First-principles data

MACE-MPA-0 (machine-learned potential) run on MgCd₅S₃Te₃ in P3m1, trigonal finished: stiffness matrix element C44 = 12.26 GPa, polycrystalline Poisson's ratio ν (Hill average) = 0.346, longitudinal acoustic velocity (polycrystalline average) = 3.501 km/s, shear sound speed (polycrystalline) = 1.700 km/s, θD from the mean sound velocity = 180.9 K
MACE-MPA-0 (machine-learned potential) run on Fe₃Co₄Ga in P4/mmm, tetragonal finished: stiffness matrix element C44 = 147.4 GPa, polycrystalline Poisson's ratio ν (Hill average) = 0.281, longitudinal acoustic velocity (polycrystalline average) = 6.439 km/s, shear sound speed (polycrystalline) = 3.557 km/s, θD from the mean sound velocity = 518.8 K
PET-OMat-S (machine-learned potential) run on Nb₃WAl₂B₂ in P3m1, trigonal finished: stiffness matrix element C44 = 124.7 GPa, polycrystalline Poisson's ratio ν (Hill average) = 0.247, longitudinal acoustic velocity (polycrystalline average) = 6.202 km/s, shear sound speed (polycrystalline) = 3.593 km/s, θD from the mean sound velocity = 481.2 K
PET-MAD-S 1.6 (machine-learned potential) run on InAl₃BSb₅ in R3m, rhombohedral finished: stiffness matrix element C44 = 25.56 GPa, polycrystalline Poisson's ratio ν (Hill average) = 0.271, empirical-model Hv = 4.343 GPa, longitudinal acoustic velocity (polycrystalline average) = 4.370 km/s, shear sound speed (polycrystalline) = 2.449 km/s, θD from the mean sound velocity = 266.5 K
PET-OMat-S (machine-learned potential) run on Ca₂BiI in P4/mmm, tetragonal finished: stiffness matrix element C44 = 12.60 GPa, polycrystalline Poisson's ratio ν (Hill average) = 0.255, longitudinal acoustic velocity (polycrystalline average) = 3.169 km/s, shear sound speed (polycrystalline) = 1.817 km/s, θD from the mean sound velocity = 184.0 K
SevenNet-0 (machine-learned potential) run on Rb5CuO2Te in P4/mmm finished: stiffness matrix element C44 = 6.86 GPa, polycrystalline Poisson's ratio ν (Hill average) = 0.313, longitudinal acoustic velocity (polycrystalline average) = 3.055 km/s, shear sound speed (polycrystalline) = 1.593 km/s, θD from the mean sound velocity = 163.9 K
PET-OMAD-S (machine-learned potential) run on CaAg₂Ga₃ in P6/mmm, hexagonal finished: stiffness matrix element C44 = 28.08 GPa, polycrystalline Poisson's ratio ν (Hill average) = 0.292, longitudinal acoustic velocity (polycrystalline average) = 4.046 km/s, shear sound speed (polycrystalline) = 2.191 km/s, θD from the mean sound velocity = 274.1 K
rev-vdW-DF2 run on B2 InY finished: stiffness matrix element C44 = 46.16 GPa, polycrystalline Poisson's ratio ν (Hill average) = 0.340
MACE-MPA-0+D3(BJ) (machine-learned potential) run on ordered Ga₀.₆₂₅Al₀.₃₇₅Te₀.₃₇₅Se₀.₆₂₅ in P3m1, trigonal finished: stiffness matrix element C44 = 12.61 GPa, polycrystalline Poisson's ratio ν (Hill average) = 0.266
HSE12 run on TiPt₂Al in P4/mmm, tetragonal (remark: doubtful: differences from other cells or methods may come from unequal k-meshes, smearings or other settings) finished: stiffness matrix element C44 = 116.5 GPa
SevenNet-0 (machine-learned potential) run on SrAg₂S₂ in I4₁/amd, tetragonal finished: stiffness matrix element C44 = 12.00 GPa, polycrystalline Poisson's ratio ν (Hill average) = 0.333, longitudinal acoustic velocity (polycrystalline average) = 3.315 km/s, shear sound speed (polycrystalline) = 1.661 km/s, θD from the mean sound velocity = 190.6 K
PET-OMat-S (machine-learned potential) run on Sr₂RuPd₃Ga₄ in P-4m2, tetragonal finished: stiffness matrix element C44 = 29.45 GPa, polycrystalline Poisson's ratio ν (Hill average) = 0.349, longitudinal acoustic velocity (polycrystalline average) = 3.995 km/s, shear sound speed (polycrystalline) = 1.926 km/s, θD from the mean sound velocity = 236.4 K